Relaxed structures from a DFT study of these cases:
- interstitial Br in Ni (Fm-3m); ferromagnetic
- a neutral Ni vacancy in Ni (Fm-3m); ferromagnetic
- Br trapped at a vacancy in Ni (Fm-3m); ferromagnetic
- Br migration by the interstitial mechanism in Ni (Fm-3m); ferromagnetic

They can include metastable forms, forms that only their symmetry keeps from distorting, and reference structures, such as a clean host or a free molecule. Many lattices were held, and may come from another functional. Learned potentials proposed many of the starting structures, and made any amorphous part.

A supercell (1 Br and 108 Ni atoms, net moment 67.2 μB), relaxed in RPBE:
109
Lattice="0 -10.6597 0 -10.6597 0 0 0 0 -10.6597" pbc="T T T"
Br -8.203 -8.878 -8.886
Ni -6.099 -8.888 -8.88
Ni -3.617 -8.884 -8.883
Ni -0.111 -8.883 -8.882
Ni -1.804 -7.098 -8.883
Ni -9.02 -6.834 -8.882
Ni -5.205 -6.847 -8.883
Ni -7.098 -5.288 -8.883
Ni -3.488 -5.262 -8.883
Ni -0.078 -5.266 -8.883
Ni -8.898 -3.553 -8.883
Ni -5.315 -3.553 -8.883
Ni -1.781 -3.554 -8.883
Ni -7.098 -1.818 -8.883
Ni -3.487 -1.847 -8.883
Ni -0.077 -1.84 -8.883
Ni -9.019 -0.268 -8.882
Ni -5.204 -0.267 -8.883
Ni -1.805 -0.01 -8.883
Ni -1.804 -8.884 -7.096
Ni -7.052 -7.088 -7.087
Ni -3.54 -7.08 -7.078
Ni -0.05 -7.072 -7.071
Ni -8.892 -5.29 -7.063
Ni -5.318 -5.288 -7.07
Ni -1.783 -5.312 -7.084
Ni -7.109 -3.554 -7.093
Ni -3.543 -3.554 -7.084
Ni -0.011 -3.553 -7.086
Ni -8.892 -1.815 -7.064
Ni -5.318 -1.821 -7.069
Ni -1.783 -1.795 -7.084
Ni -7.053 -0.02 -7.087
Ni -3.54 -0.028 -7.079
Ni -0.051 -0.036 -7.071
Ni -9.019 -8.885 -6.838
Ni -5.204 -8.883 -6.842
Ni -7.099 -8.884 -5.289
Ni -3.487 -8.883 -5.26
Ni -0.077 -8.884 -5.266
Ni -8.891 -7.065 -5.292
Ni -5.318 -7.069 -5.287
Ni -1.783 -7.085 -5.311
Ni -7.106 -5.32 -5.319
Ni -3.549 -5.313 -5.312
Ni -0.008 -5.315 -5.314
Ni -8.884 -3.553 -5.311
Ni -5.33 -3.554 -5.312
Ni -1.777 -3.554 -5.314
Ni -7.106 -1.788 -5.319
Ni -3.549 -1.795 -5.312
Ni -0.008 -1.793 -5.314
Ni -8.892 -0.043 -5.291
Ni -5.318 -0.037 -5.287
Ni -1.783 -0.023 -5.311
Ni -8.898 -8.883 -3.553
Ni -5.315 -8.883 -3.553
Ni -1.781 -8.883 -3.553
Ni -7.109 -7.094 -3.553
Ni -3.544 -7.085 -3.553
Ni -0.01 -7.087 -3.553
Ni -8.884 -5.312 -3.553
Ni -5.33 -5.313 -3.553
Ni -1.777 -5.315 -3.553
Ni -7.107 -3.553 -3.552
Ni -3.555 -3.554 -3.553
Ni 0 -3.554 -3.553
Ni -8.884 -1.795 -3.553
Ni -5.33 -1.794 -3.552
Ni -1.777 -1.792 -3.553
Ni -7.109 -0.013 -3.553
Ni -3.544 -0.023 -3.552
Ni -0.01 -0.02 -3.553
Ni -7.097 -8.883 -1.818
Ni -3.488 -8.883 -1.845
Ni -0.078 -8.884 -1.841
Ni -8.892 -7.064 -1.815
Ni -5.318 -7.07 -1.819
Ni -1.783 -7.085 -1.795
Ni -7.106 -5.32 -1.787
Ni -3.549 -5.313 -1.794
Ni -0.008 -5.314 -1.793
Ni -8.884 -3.553 -1.794
Ni -5.33 -3.554 -1.794
Ni -1.777 -3.554 -1.791
Ni -7.106 -1.787 -1.787
Ni -3.55 -1.794 -1.793
Ni -0.008 -1.793 -1.792
Ni -8.892 -0.043 -1.816
Ni -5.318 -0.036 -1.819
Ni -1.784 -0.022 -1.794
Ni -9.018 -8.885 -0.273
Ni -5.205 -8.882 -0.261
Ni -1.805 -8.883 -0.009
Ni -7.053 -7.087 -0.019
Ni -3.539 -7.079 -0.028
Ni -0.05 -7.072 -0.035
Ni -8.892 -5.291 -0.043
Ni -5.318 -5.288 -0.036
Ni -1.783 -5.312 -0.022
Ni -7.109 -3.553 -0.013
Ni -3.544 -3.554 -0.022
Ni -0.01 -3.553 -0.02
Ni -8.892 -1.815 -0.041
Ni -5.318 -1.821 -0.037
Ni -1.783 -1.795 -0.022
Ni -7.052 -0.02 -0.02
Ni -3.54 -0.028 -0.027
Ni -0.05 -0.036 -0.035

A supercell (1 Br and 108 Ni atoms, net moment 67 μB), relaxed in RPBE:
109
Lattice="0 -10.6597 0 -10.6597 0 0 0 0 -10.6597" pbc="T T T"
Ni -6.622 -8.908 -8.881
Ni -3.568 -8.885 -8.883
Ni -0.319 -8.9 -8.881
Br -8.773 -8.809 -8.888
Ni -1.831 -7.057 -8.883
Ni -5.251 -7.019 -8.883
Ni -8.917 -6.652 -8.882
Ni -7.029 -5.257 -8.884
Ni -3.543 -5.296 -8.883
Ni -0.098 -5.244 -8.883
Ni -8.885 -3.563 -8.883
Ni -5.297 -3.547 -8.883
Ni -1.813 -3.546 -8.883
Ni -7.054 -1.833 -8.883
Ni -3.541 -1.813 -8.883
Ni -0.067 -1.843 -8.883
Ni -8.911 -0.342 -8.882
Ni -5.241 -0.105 -8.883
Ni -1.837 -0.059 -8.883
Ni -1.834 -8.884 -7.051
Ni -7.082 -7.084 -7.087
Ni -3.548 -7.087 -7.087
Ni -0.026 -7.075 -7.077
Ni -5.315 -5.314 -7.089
Ni -1.793 -5.315 -7.088
Ni -7.087 -3.55 -7.087
Ni -3.553 -3.554 -7.092
Ni -0.022 -3.549 -7.084
Ni -5.314 -1.794 -7.088
Ni -1.792 -1.792 -7.089
Ni -7.076 -0.026 -7.079
Ni -3.548 -0.022 -7.084
Ni -0.034 -0.034 -7.072
Ni -5.245 -8.885 -7.009
Ni -8.885 -5.25 -7.019
Ni -8.884 -1.837 -7.046
Ni -8.915 -8.907 -6.715
Ni -7.043 -8.885 -5.268
Ni -3.542 -8.883 -5.294
Ni -0.081 -8.884 -5.255
Ni -5.316 -7.09 -5.315
Ni -1.791 -7.089 -5.316
Ni -8.884 -7.041 -5.266
Ni -7.09 -5.317 -5.316
Ni -3.554 -5.32 -5.32
Ni -0.018 -5.314 -5.313
Ni -5.32 -3.554 -5.32
Ni -1.788 -3.554 -5.318
Ni -8.882 -3.546 -5.295
Ni -7.089 -1.792 -5.315
Ni -3.553 -1.788 -5.318
Ni -0.018 -1.794 -5.313
Ni -8.884 -0.079 -5.257
Ni -5.313 -0.018 -5.312
Ni -1.793 -0.018 -5.314
Ni -8.885 -8.885 -3.553
Ni -5.298 -8.883 -3.554
Ni -1.812 -8.882 -3.554
Ni -7.088 -7.089 -3.554
Ni -3.554 -7.092 -3.553
Ni -0.02 -7.086 -3.554
Ni -8.882 -5.298 -3.554
Ni -5.321 -5.321 -3.553
Ni -1.788 -5.319 -3.553
Ni -7.091 -3.554 -3.553
Ni -3.555 -3.555 -3.553
Ni -0.014 -3.554 -3.553
Ni -8.882 -1.812 -3.553
Ni -5.32 -1.788 -3.553
Ni -1.788 -1.789 -3.553
Ni -7.086 -0.02 -3.554
Ni -3.553 -0.015 -3.553
Ni -0.022 -0.023 -3.553
Ni -0.082 -8.884 -1.853
Ni -8.884 -0.079 -1.85
Ni -7.042 -8.884 -1.841
Ni -3.542 -8.882 -1.812
Ni -5.316 -7.09 -1.792
Ni -1.791 -7.089 -1.791
Ni -8.884 -7.04 -1.843
Ni -7.09 -5.317 -1.791
Ni -3.554 -5.32 -1.787
Ni -0.017 -5.314 -1.795
Ni -5.32 -3.554 -1.787
Ni -1.788 -3.554 -1.788
Ni -8.882 -3.547 -1.811
Ni -7.089 -1.791 -1.79
Ni -3.553 -1.788 -1.788
Ni -0.017 -1.794 -1.793
Ni -5.314 -0.018 -1.794
Ni -1.793 -0.018 -1.793
Ni -8.915 -8.904 -0.398
Ni -5.247 -8.884 -0.096
Ni -1.833 -8.884 -0.054
Ni -8.884 -5.252 -0.088
Ni -8.884 -1.837 -0.06
Ni -7.083 -7.084 -0.021
Ni -3.548 -7.087 -0.02
Ni -0.028 -7.075 -0.029
Ni -5.314 -5.314 -0.018
Ni -1.793 -5.315 -0.018
Ni -3.553 -3.554 -0.015
Ni -7.087 -3.55 -0.02
Ni -0.021 -3.55 -0.022
Ni -5.315 -1.794 -0.018
Ni -1.792 -1.792 -0.018
Ni -7.077 -0.025 -0.027
Ni -3.547 -0.021 -0.022
Ni -0.033 -0.034 -0.035

A supercell (1 Br and 108 Ni atoms, net moment 67 μB), relaxed in RPBE:
109
Lattice="0 -10.6597 0 -10.6597 0 0 0 0 -10.6597" pbc="T T T"
Br -8.613 -8.686 -9.008
Ni -3.589 -8.888 -8.88
Ni -0.207 -8.911 -8.866
Ni -1.81 -7.083 -8.883
Ni -5.244 -7.001 -8.882
Ni -7.027 -5.254 -8.882
Ni -3.53 -5.295 -8.884
Ni -0.138 -5.221 -8.883
Ni -8.89 -3.576 -8.88
Ni -5.299 -3.537 -8.884
Ni -1.812 -3.529 -8.885
Ni -7.08 -1.813 -8.882
Ni -3.521 -1.817 -8.885
Ni -0.048 -1.825 -8.883
Ni -8.93 -0.241 -8.861
Ni -5.214 -0.158 -8.885
Ni -1.817 -0.035 -8.883
Ni -6.504 -8.955 -8.838
Ni -8.973 -6.58 -8.839
Ni -1.815 -8.883 -7.074
Ni -7.079 -7.082 -7.092
Ni -3.54 -7.085 -7.087
Ni -0.031 -7.066 -7.073
Ni -5.312 -5.31 -7.09
Ni -1.796 -5.311 -7.085
Ni -3.551 -3.553 -7.091
Ni -7.087 -3.543 -7.088
Ni -0.022 -3.541 -7.083
Ni -8.883 -1.82 -7.065
Ni -5.311 -1.8 -7.084
Ni -1.789 -1.79 -7.089
Ni -7.065 -0.027 -7.079
Ni -3.539 -0.022 -7.083
Ni -0.041 -0.04 -7.068
Ni -5.221 -8.882 -6.959
Ni -8.884 -5.23 -6.984
Ni -8.94 -8.926 -6.827
Ni -7.075 -8.885 -5.29
Ni -3.523 -8.881 -5.29
Ni -0.059 -8.884 -5.274
Ni -8.885 -7.071 -5.29
Ni -5.317 -7.085 -5.311
Ni -1.788 -7.089 -5.317
Ni -7.089 -5.318 -5.314
Ni -3.554 -5.319 -5.318
Ni -0.018 -5.311 -5.31
Ni -5.32 -3.555 -5.318
Ni -1.788 -3.552 -5.317
Ni -8.88 -3.531 -5.295
Ni -7.09 -1.788 -5.318
Ni -3.551 -1.789 -5.317
Ni -0.015 -1.791 -5.315
Ni -8.884 -0.055 -5.276
Ni -5.311 -0.021 -5.307
Ni -1.79 -0.017 -5.315
Ni -5.302 -8.882 -3.563
Ni -1.808 -8.881 -3.569
Ni -7.094 -7.093 -3.559
Ni -3.553 -7.09 -3.553
Ni -0.017 -7.085 -3.561
Ni -8.881 -5.301 -3.564
Ni -5.324 -5.322 -3.551
Ni -1.787 -5.318 -3.553
Ni -7.092 -3.554 -3.553
Ni -3.557 -3.556 -3.551
Ni -0.011 -3.552 -3.554
Ni -8.88 -1.809 -3.568
Ni -5.32 -1.788 -3.552
Ni -1.788 -1.789 -3.554
Ni -7.087 -0.017 -3.561
Ni -3.551 -0.014 -3.554
Ni -0.021 -0.022 -3.562
Ni -8.889 -8.887 -3.541
Ni -0.115 -8.883 -1.873
Ni -8.884 -0.108 -1.869
Ni -7.043 -8.886 -1.842
Ni -3.528 -8.881 -1.813
Ni -5.318 -7.091 -1.793
Ni -1.79 -7.087 -1.791
Ni -8.887 -7.037 -1.844
Ni -7.093 -5.319 -1.791
Ni -3.555 -5.321 -1.786
Ni -0.015 -5.311 -1.797
Ni -5.323 -3.556 -1.786
Ni -1.787 -3.553 -1.789
Ni -8.881 -3.536 -1.809
Ni -7.089 -1.79 -1.79
Ni -3.553 -1.788 -1.789
Ni -0.018 -1.795 -1.796
Ni -5.312 -0.017 -1.798
Ni -1.794 -0.019 -1.796
Ni -8.968 -8.948 -0.458
Ni -5.24 -8.884 -0.115
Ni -8.886 -5.25 -0.094
Ni -1.811 -8.884 -0.026
Ni -7.086 -7.088 -0.017
Ni -3.543 -7.089 -0.018
Ni -0.022 -7.073 -0.029
Ni -5.316 -5.314 -0.017
Ni -1.794 -5.315 -0.022
Ni -3.553 -3.554 -0.018
Ni -7.092 -3.545 -0.016
Ni -0.019 -3.542 -0.023
Ni -8.884 -1.814 -0.032
Ni -5.315 -1.797 -0.024
Ni -1.789 -1.79 -0.019
Ni -7.073 -0.018 -0.027
Ni -3.539 -0.02 -0.024
Ni -0.038 -0.038 -0.041

A supercell (1 Br and 107 Ni atoms, net moment 68.3 μB), relaxed in RPBE:
108
Lattice="0 -10.6597 0 -10.6597 0 0 0 0 -10.6597" pbc="T T T"
Ni -1.832 -8.826 -10.658
Ni -1.837 -1.838 -10.658
Ni -7.093 -8.875 -8.874
Ni -3.565 -8.875 -8.874
Ni -8.874 -7.094 -8.874
Ni -5.33 -7.103 -8.877
Ni -1.785 -7.094 -8.874
Ni -7.102 -5.331 -8.877
Ni -3.558 -5.331 -8.877
Ni 0 -5.33 -8.88
Ni -8.874 -3.567 -8.874
Ni -5.33 -3.559 -8.877
Ni -1.786 -3.567 -8.874
Ni -7.093 -1.787 -8.874
Ni -3.566 -1.786 -8.874
Ni -5.33 -0.001 -8.88
Ni 0.001 -8.825 -8.824
Ni -0.001 -1.834 -8.824
Ni -8.826 0 -8.826
Ni -1.834 0 -8.823
Ni -8.874 -8.875 -7.094
Ni -5.33 -8.878 -7.102
Ni -1.785 -8.874 -7.093
Ni -7.102 -7.103 -7.102
Ni -3.558 -7.103 -7.102
Ni 0 -7.09 -7.09
Ni -8.877 -5.33 -7.102
Ni -5.33 -5.331 -7.104
Ni -1.783 -5.331 -7.102
Ni -7.102 -3.559 -7.102
Ni -3.558 -3.559 -7.102
Ni 0 -3.571 -7.09
Ni -8.874 -1.786 -7.094
Ni -5.33 -1.784 -7.102
Ni -1.786 -1.786 -7.094
Ni -7.09 -0.001 -7.09
Ni -3.57 -0.001 -7.09
Ni 0 -0.001 -7.096
Ni -7.102 -8.878 -5.33
Ni -3.558 -8.878 -5.33
Ni 0 -8.88 -5.33
Ni -8.877 -7.103 -5.33
Ni -5.33 -7.105 -5.33
Ni -1.782 -7.103 -5.33
Ni -7.104 -5.331 -5.33
Ni -3.556 -5.331 -5.33
Ni 0 -5.331 -5.33
Ni -8.877 -3.559 -5.33
Ni -5.33 -3.557 -5.33
Ni -1.783 -3.559 -5.33
Ni -7.102 -1.784 -5.33
Ni -3.558 -1.784 -5.33
Ni 0 -1.781 -5.33
Ni -8.879 -0.001 -5.33
Ni -5.33 -0.001 -5.33
Ni -1.781 -0.001 -5.33
Ni -8.874 -8.875 -3.567
Ni -5.33 -8.878 -3.558
Ni -1.785 -8.874 -3.567
Ni -7.102 -7.103 -3.558
Ni -3.558 -7.103 -3.558
Ni 0 -7.09 -3.57
Ni -8.877 -5.33 -3.558
Ni -5.33 -5.331 -3.556
Ni -1.783 -5.331 -3.558
Ni -7.102 -3.559 -3.558
Ni -3.558 -3.559 -3.558
Ni 0 -3.571 -3.57
Ni -8.874 -1.786 -3.567
Ni -5.33 -1.783 -3.558
Ni -1.785 -1.786 -3.566
Ni -7.09 -0.001 -3.57
Ni -3.57 -0.001 -3.57
Ni 0 -0.001 -3.564
Ni -7.094 -8.876 -1.786
Ni -3.566 -8.876 -1.786
Ni 0 -8.824 -1.835
Ni -8.874 -7.094 -1.786
Ni -5.33 -7.103 -1.783
Ni -1.786 -7.095 -1.785
Ni -7.102 -5.331 -1.783
Ni -3.558 -5.331 -1.783
Ni 0 -5.331 -1.78
Ni -8.874 -3.567 -1.786
Ni -5.33 -3.558 -1.783
Ni -1.786 -3.567 -1.786
Ni -10.658 -1.836 -1.836
Ni -7.094 -1.786 -1.785
Ni -3.566 -1.786 -1.786
Ni -8.825 -0.001 -1.834
Ni -5.33 -0.001 -1.78
Ni -1.834 0.001 -1.837
Ni -5.33 -8.88 0
Ni -8.826 -8.826 0
Ni -7.089 -7.09 0
Ni -3.57 -7.091 0
Ni 0 -7.096 0
Ni -8.879 -5.33 0
Ni -5.33 -5.33 0
Ni -1.781 -5.33 0
Ni -7.09 -3.571 0
Ni -3.571 -3.571 0
Ni 0 -3.564 -0.001
Ni -8.826 -1.836 0
Ni -5.33 -1.781 0
Br -10.657 0.001 -0.003
Ni -7.096 -0.001 0
Ni -3.563 -0.002 0
